| formula | symmetry | case | theory | remark | maximum binding energy among the configurations examined (attraction positive) [eV] |
|---|---|---|---|---|---|
| Cu | Fm-3m | B-F pair (interstitial B and F on Cu's site), 108-site supercell | PBEsol on rescaled r2SCAN geometries | not checked against measurements; the lone B has another site of nearly the same energy; the interaction reaches far, so further shells and periodic images may matter | 1.094 |